[PBEsol on r²SCAN+rVV10 geometries] perovskite-phase SrZrO3 with Ta occupying 1 of the Zr sites and N occupying 1 of the O sites in 8 formula units, stress-free P1 cell, most stable ordering found, pseudocubic frame with a ≤ b ≤ c (remark: not checked against measurements): site-averaged aa component of the Ta Born effective charge tensor = 6.48 e, mean tantalum dynamical effective charge along the b axis = 6.41 e, mean Z*_cc(Ta) = 7.39 e, site-averaged aa component of the O Born effective charge tensor = -2.88 e, mean oxygen dynamical effective charge along the b axis = -2.89 e, mean Z*_cc(O) = -2.79 e